DFT results

Within HSE06 on r²SCAN geometries, SiGe (F-43m) with a substitutional magnesium concentration of 1.5×10²¹ cm⁻³ (6.25% of the silicon sublattice) (long-range-ordered alloy, regularly spaced neutral dopants, constrained to the pristine r2SCAN cell, no SO coupling) (remark: not checked against measurements; its carriers are neither clearly free nor bound) is found to have a ΔE_CBM (doped minus undoped, host cores aligned) of 0.115 eV, an unfolded spectral weight of the conduction band minimum of 95 % and a magnesium character of the conduction band edge of 0.9 %.
Within LAK on r²SCAN geometries, SiGe (space group F-43m) doped with 7.3×10²⁰ cm⁻³ Mg occupying 3.12% of the Ge sublattice (long-range-ordered alloy, regularly spaced neutral dopants, constrained to the pristine r2SCAN cell, no SO coupling) (remark: not checked against measurements; its carriers are neither clearly free nor bound) is found to have a ΔE_CBM (doped minus undoped, host cores aligned) of 0.071 eV, an unfolded spectral weight of the conduction band minimum of 96 %, a magnesium character of the conduction band edge of 0.3 % and a conduction band edge spin splitting (minority minus majority) of 0.018 eV.
Within LAK on r²SCAN geometries, AlAs (space group F-43m) doped with 3.4×10²⁰ cm⁻³ Ge occupying 1.56% of the As sublattice (periodic dopants in charge state q = 0, undoped lattice parameters from r2SCAN, w/o SOC) (remark: not checked against measurements; its carriers are neither clearly free nor bound) is found to have a ΔE_CBM (doped minus undoped, host cores aligned) of 0.020 eV, an unfolded spectral weight of the conduction band minimum of 100 %, a germanium character of the conduction band edge of 0.5 % and a conduction band edge spin splitting (minority minus majority) of 0.000 eV.